Calculated properties

r2SCAN meta-GGA gives an O atom (bonded to 2 In and 1 Ga; 3.27 Å from the defect) at interstitial H (charge -1; as a hydroxyl; nearest metals In at 2.6 Å, In at 2.6 Å, In at 2.6 Å, Ga at 2.8 Å and In at 2.9 Å) in amorphous In-Ga oxide (In:Ga = 2:1) (remark: not checked against measurements; a learned potential made the glass; it may ionize in a larger cell; metals trap two of the electrons, and in HSE06 such forms are almost never as stable as charge +1; without the cell's charged background, about 0.2 eV higher per unit of positive charge; with the core hole its sign may differ) an O 1s BE shift (initial state only) vs. mean O BE of the defect-free film of -0.15 eV and an initial-state O 1s core-level shift (CLS) from the same atom's binding energy in the pristine structure of -0.21 eV. ωB97M-V//ωB97X-D3(BJ) gives gaseous Hf(OMe)3(py) (name: trimethoxo(pyridine)hafnium) (remark: not checked against measurements) an adiabatic ionization energy of 4.51 eV. G0W0@ωB97X-D3(BJ)//ωB97X-D3(BJ) gives gaseous Co(EtCp)H (name: (ethylcyclopentadienyl)hydridocobalt) (remark: not checked against measurements) a vertical ionization energy from occupied level 19 (counted from the HOMO, degenerate levels as one) of 13.8 eV, a vertical ionization energy from occupied level 20 (counted from the HOMO, degenerate levels as one) of 13.8 eV, a vertical ionization energy from occupied level 21 (counted from the HOMO, degenerate levels as one) of 13.9 eV, a vertical ionization energy from occupied level 22 (counted from the HOMO, degenerate levels as one) of 13.9 eV, a vertical ionization energy from occupied level 23 (counted from the HOMO, degenerate levels as one) of 13.9 eV and a vertical ionization energy from occupied level 24 (counted from the HOMO, degenerate levels as one) of 14.7 eV. TASK on r²SCAN geometries predicts that rhenium-doped In2O3 (Ia-3) containing 9.5×10²⁰ cm⁻³ of substitutional Re_In (3.12% of that sublattice) (dopants: neutral and periodic, site neighbors: 6 O, lattice: undoped r2SCAN, site symmetry: -3, SOC: off) (remark: not checked against measurements) has a Fermi level relative to the conduction band minimum in the rigid-band model of the undoped host with the same number of electrons of 1.110 eV and a DOS at the Fermi level in the rigid-band approximation (undoped host, same electron density) of 1.6e+21 per eV per cm³.